Calculated properties

| crystal | symmetry | case | method | remark | result |
|---|---|---|---|---|---|
| Ag substituting for one Si atom at a depth of 0.6 Å in Co/Si-terminated CoSi(100) | - | Ag relaxes off the site | r2SCAN+rVV10 on rescaled rev-vdW-DF2 geometries | the same calculation in rev-vdW-DF2 missed its lab check on pure metals; the slab may have a lower magnetic state; the clean slab may be magnetic | energy to replace one silicon atom with silver using the elemental solids as reservoirs 2.29 eV |
| Ru(0001), with a quarter layer of O in hcp hollows (2×2) | - | surface Ru atom (bonded to H and 9 Ru; 1.2 Å below the adsorbate-free surface's top heavy atom) beside intact adsorbed C2H6, coverage 0.99 per nm² | r2SCAN ΔSCF on r2SCAN+rVV10 geometries | - | EB(Ru 3d5/2) (EF = 0, calibrated to one experimental line) 279.56 eV; binding energy offset of the ruthenium 3d5/2 photoemission peak from the substrate's own peak -0.43 eV; initial-state Ru 3d5/2 chemical shift referenced to the substrate signal -0.40 eV; screening component of the substrate-referenced ruthenium 3d5/2 binding-energy shift -0.03 eV |
| tetragonal Mo2N | I41/amd | vacancy-mediated migration of Ag, on Mo's site, paired with a vacancy of Mo, rich limits set by the pure elements or spontaneous vacancies, ignoring other compounds | PBEsol on r2SCAN geometries | the same calculation in r2SCAN missed its lab check; the host's order may not be its lowest; the perfect host can distort, which makes this less sure; may not be converged with the cell's size; diffusion in real samples may be far faster | diffusion activation energy at the equilibrium vacancy concentration under Mo-rich conditions 3.38 eV; diffusion activation energy at the equilibrium vacancy concentration under N-rich conditions 3.08 eV |
| an O vacancy with added N near the interface of amorphous Al2O3 on amorphous InGa3Zn2O8 | - | 1.1 Å into the amorphous InGa3Zn2O8 from interface 1 | HSE06 | one site in one model | net spin polarization N↑ − N↓ in charge state -1 0.00 Bohr magnetons; nearest-neighbor distance of the N atom, to Ga, charge state -1 1.891 angstrom; IAO charge of the N atom, charge state -1 -0.92 e |
| free-standing (001) slab of polar orthorhombic (Pca21) Hf0.5Zr0.5O2 with 6 cation layers | - | polar axis c, Hf and Zr in alternate planes, with 1 × (Cl⁻ added on the positive face and H⁺ added on the negative face) per 26 Å² cell | one-shot HSE06 on r2SCAN+rVV10 orbitals and geometries | not checked against measurements; sensitive to the arrangement of H; the k-mesh can miss a band edge | Eea relative to the bulk conduction-band edge (positively polarised face) 2.12 eV; electron affinity of the P− face measured from the bulk EC 1.70 eV |
| second transition state in the aqueous cleavage of the Si-Ge bond of Si(OSiH3)3-GeH3 (a cluster model of SiGe under its native oxide) by water | - | 3 further explicit waters, in pure water, associative path; at this point: Si-Ge breaks and H transfer | B3LYP-D4/C-PCM | - | Si–Ge(leaving group) distance 3.091 angstrom; abs(ν_imag) 131 1/cm |
| gaseous Zn(MeCp) | - | name: (methylcyclopentadienyl)zinc | binary-encounter-Bethe (BEB) theory on Hartree-Fock orbitals with an ωB97M-V threshold | not checked against measurements | Maxwell-averaged electron ionisation rate coefficient ⟨σv⟩ at Te = 2 eV 1.1e-15 m³/s; Maxwell-averaged electron ionisation rate coefficient ⟨σv⟩ at Te = 3 eV 6e-15 m³/s; Maxwell-averaged electron ionisation rate coefficient ⟨σv⟩ at Te = 5 eV 2.9e-14 m³/s; Maxwell-averaged electron ionisation rate coefficient ⟨σv⟩ at Te = 10 eV 1.3e-13 m³/s |
| SiH2(NEt2)2 adsorbed on α-quartz SiO2(0001) with 9.7 geminal silanols per nm² | - | coverage 0.70 per nm², intact | r2SCAN+rVV10 | - | adsorbate charge state from Bader charge analysis (net charge, electron gain negative) 0.11 e; vacuum level shift upon adsorption -0.86 eV |
| amorphous InGaZnO4 of low density (5.24 g/cm³) | - | O atom (neighbours Ga at 1.83 Å (which has 4 O), Ga at 1.89 Å (4 O), Zn at 1.94 Å (4 O)), defect-free, quenched sample 4, 1 eV broadening, energy scale calibrated to ZnO's measured peak | r2SCAN with a full core hole | such values missed their lab check; a learned potential made the glass | E_onset (O K-edge, σ = 0.25 Mb) 532.84 eV; O K-edge XAS intensity-weighted average energy (IWAE, 528–548 eV) 538.76 eV; E_peak of the O K-edge absorption (single peak) 536.7 eV |
| gas-phase reaction SbBr3 + HF → SbFBr2 + HBr | - | - | CCSD(T)//PBE0-D3(BJ) | not checked against measurements; the barrier from the reactants' complex may be much higher | ΔH‡ (298 K), one step, relative to separated reactants 69.5 kJ/mol |
| initially unmodified, bare monoclinic ZrO2(-111) in which 0.8 O per square nanometre have each given way to 2 F | - | 1.33 nm² cell | r2SCAN+rVV10 | - | Ev of the slab relative to E_vac -6.92 eV; LUMO level of the slab relative to vacuum -2.81 eV |
| dissociation of adsorbed cyclo[CH2CH2CH2CH2CH2CH2] into cyclo[CH2CH2CH2CH2CH2CH]* and H* on Ir(111) | - | - | rev-vdW-DF2 | - | transition-state C–H bond length for the bond being broken 1.60 angstrom; absolute value of the transition-state imaginary frequency, frozen slab 795 1/cm; Bader charge on the adsorbate in the transition state (net) 0.11 e; ΔE_ZPE‡ for the forward reaction -0.10 eV |
| an isolated pair of neutral O and Ga atoms | - | lowest electronic state found, classical scattering by the repulsive part of the potential, by centre-of-mass energy | scalar-relativistic MP2 | not checked against measurements; less sure, as one determinant describes the pair poorly | momentum-transfer cross section at 3000 eV 0.288 Å² |
| H-Si(110) surface with each top Si atom singly terminated | - | etch step (*Si)(*SiH)2SiH + HBr(g) → (*Si)(*SiH)2SiBr + H2(g) (HBr replacing H), 1.25 nm² cell | r2SCAN+rVV10 | this method missed its lab check on barriers; includes a rearrangement after desorption | overall energy barrier (largest increase from any state to a subsequent one, including desorption) 1.21 eV |
| Mo adatom on a free-standing 1T-PtS2 monolayer containing a single top-layer S vacancy | - | where it lands from above, in a periodic sheet of 47 atoms | HSE06+rVV10 on r2SCAN+rVV10 geometries | - | HOMO energy relative to the vacuum level on the atom's side -6.60 eV; absolute LUMO level on the vacuum scale, atom side -5.00 eV |
| gaseous AsMeCl2 | - | - | PBE0-D3(BJ) | - | dipole moment of the molecule, μ 2.62 D; HOMO level -7.81 eV; calculated E_gap (HOMO-LUMO) 6.33 eV; zero point energy 103.8 kJ/mol; absolute entropy at 298 K (standard state) 338 J/(mol K); strongest infrared absorption peak, harmonic wavenumber 387 1/cm |
| As-doped 2H-WSe2 (P63/mmc) with 1% of Se sites substituted (3.2×10²⁰ cm⁻³) | - | bulk layered crystal, periodic array of neutral dopants, at the undoped r2SCAN+rVV10 lattice, no spin-orbit coupling | TASK on r2SCAN+rVV10 geometries | the same calculation in HSE06 missed its lab check; the sampled k-points may miss some valleys | Drude effective mass of the pure host with as many valence-band holes on a homogeneous negative background 0.820 mₑ; unscreened free-carrier plasma energy of the dopant-free host under p-type jellium doping to the same carrier concentration 0.736 eV |
| OH-terminated amorphous Al2O3 (7.2 OH nm⁻²) | - | reaction PhPO3H2 → C6H6O3P* + H* (by O-H scission; PhPO3H2 = phenylphosphonic acid), 1.11 nm² cell | optB88-vdW//r2SCAN+rVV10 | r2SCAN+rVV10 missed its lab check on barriers; a lower path may exist; includes a surface proton's move; one patch of a glass that a learned potential made; other bonds change too; the slab has a lower form | transition-state energy relative to the adsorbed state 0.85 eV |
| Si_Hf point defect close to the interface of amorphous HfO2 on amorphous InGaZnO4 | - | 2.5 Å into the amorphous HfO2 from interface 2, at a site bonded to 6 O | TASK | one site in one model; includes a wider rearrangement of the stack; the same calculation in HSE06 missed its lab check | effective Hubbard correlation energy U of the defect at charge +1 -0.85 eV |
| amorphous Ga2O3 | - | O atom (bonded to 3 Ga; 3.81 Å from the defect) at interstitial H (charge -1; as a hydroxyl; nearest metals Ga at 2.4 Å, Ga at 2.4 Å, Ga at 2.5 Å, Ga at 2.8 Å and Ga at 3.2 Å) | r²SCAN | such values missed their lab check; a learned potential made the glass; metals trap two of the electrons, and in HSE06 such forms are almost never as stable as charge +1; includes a lasting rearrangement of the glass | ¹⁷O QCC (C_Q) 5.94 MHz; asymmetry parameter of the nuclear quadrupole interaction 0.52 |
| an isolated pair of neutral Cd and Xe atoms | - | lowest electronic state found, relative to the separate atoms | scalar-relativistic r2SCAN | not checked against measurements | pair potential V(r) at r = 0.35 Å 9455.2 eV; pair potential V(r) at r = 0.4 Å 6597.5 eV; pair potential V(r) at r = 0.45 Å 4786.4 eV; pair potential V(r) at r = 0.5 Å 3549.3 eV; pair potential V(r) at r = 0.6 Å 2009.0 eV; pair potential V(r) at r = 0.7 Å 1177.0 eV |
| a-In–Ga–Zn–O with cation ratio In:Ga:Zn = 1:3:2 | - | O vacancy holding one H (charge 0; as H on metal; the missing O was bonded to 1 In and 2 Ga; nearest metals Ga at 1.6 Å, Ga at 1.9 Å, In at 2.5 Å, Zn at 3.3 Å and In at 3.5 Å) | LAK on r2SCAN geometries | not checked against measurements; a learned potential made the glass; it may ionize in a larger cell; this form is never the stable one in HSE06 | standard deviation σ of the entire In, Ga and H hyperfine pattern in ESR 128.4 mT; rms width of the whole ESR spectrum from In, Ga and H hyperfine coupling with the dominant nucleus omitted 71.6 mT; spin delocalization (participation ratio, fraction of the ~170-atom cell) 0.036 |
| wurtzite AlN | P63mc | Ni migration by the interstitial mechanism, path: the lowest for long-range travel within one plane, charge +2 | PBEsol | the supercell may bias an open shell's anisotropy; not checked against measurements | ΔP_min, lowest principal value of the transition-state elastic dipole tensor less the orientational average of the ground-state one (P > 0 for expansion) 2.1 eV; middle eigenvalue of ΔP = P_saddle − ⟨P_ground state⟩, with ⟨ ⟩ the average over orientations (positive for lattice expansion) 2.7 eV; max. principal value of the migration dipole tensor, transition state minus orientational average of the ground state (> 0 for expansion) 15.5 eV |
| isolated neutral Li–N diatomic system | - | lowest electronic state found, spin-unrestricted | scalar-relativistic r2SCAN | - | net number of unpaired electrons at 1.2 Å 2; net number of unpaired electrons at 1.3 Å 2; net number of unpaired electrons at 1.4 Å 2; net number of unpaired electrons at 1.5 Å 2 |
| a-In–Ga–Zn–O with cation ratio In:Ga:Zn = 5:1:3 | - | In atom (neighbours O at 2.04, 2.06, 2.13, 2.15 and 2.27 Å; nearest metal In at 3.17 Å; 2.32 Å from the defect) at interstitial H (charge +1; as a hydroxyl; nearest metals In at 2.3 Å, In at 2.5 Å, In at 2.6 Å, Ga at 2.6 Å and In at 3.2 Å) | LAK on r2SCAN geometries | such values missed their lab check, which had only other elements; a learned potential made the glass; the sign means little, as η is near 1 | ¹¹⁵In quadrupole coupling C_Q (eQV_zz/h) 243 MHz; asymmetry parameter of the nuclear quadrupole interaction 0.93 |
| the reaction CH3CCHCCH* → CH2CCHCCH* + H* on Mo(321) | - | - | optB88-vdW//rev-vdW-DF2 | not checked against measurements | reaction energy E_rxn, non-interacting separate adsorbates -0.18 eV |
| silicon atom replacing tungsten in a free-standing WSi2N4 monolayer | - | - | r2SCAN+rVV10 + SOC | such values missed their lab check | (2−/−) defect level above the top of the valence band 1.80 eV; (2−/−) defect level below the bottom of the conduction band 0.43 eV; (-1/-2) transition level referenced to vacuum -3.42 eV |
| reaction Rh(CH2CHCHCH2)* + O* → Rh* + CH2CHCHCH2O* on Rh(211) | - | - | r2SCAN+rVV10//rev-vdW-DF2 | this method puts whole depositions too far uphill; the slab's lower magnetic state isn't used | reaction energy E_rxn, non-interacting separate adsorbates 0.65 eV |
| wurtzite AlN with 16.7% Ca and 16.7% Ti on the cation sublattice | - | (0001) film at +1% biaxial strain, one quasi-random Al32Ca8Ti8N48 cell, single domain | PBEsol | not checked against measurements | e33 1.85 C m⁻²; e31 -0.54 C m⁻²; e15 -0.24 C m⁻²; effective piezoelectric stress coefficient e31,f of a clamped film -1.55 C m⁻² |
| β-Si3N4 | - | point defect Ag_Si, net spin 2 μB at charge -1 and 1 μB at charge -2 | DD-r2SCAN | such values missed their lab check | emission bandwidth at 0 K for electron capture by a center of charge -1 0.50 eV; free-to-bound emission linewidth at 0 K (hole capture in charge state -2) 0.48 eV |
| surface reaction SiF3N(CH3)2* → SiF2N(CH3)2* + F* on the Ni-terminated δ-Ni2Si(100) surface (axes b < a < c) | - | - | RPBE//rev-vdW-DF2 | - | energy barrier for the surface reaction from the adsorbed initial state 1.19 eV; transition-state energy relative to the gas-phase reactant 1.17 eV |
| cubic CoAl | Pm-3m | isolated [100] nanowire with a diameter of 0.55 nm, made, 6 atoms per repeat, as Al3Co3, 300 K, current along the wire | PBEsol | not checked against measurements; its moments gain little, and may vanish with more k-points | ballistic electrical conductance for a chemical potential shift of -0.2 eV 4.89 G₀; ballistic electrical conductance for a chemical potential shift of -0.1 eV 3.92 G₀; ballistic electrical conductance for a chemical potential shift of +0.1 eV 3.52 G₀; ballistic electrical conductance for a chemical potential shift of +0.2 eV 3.85 G₀ |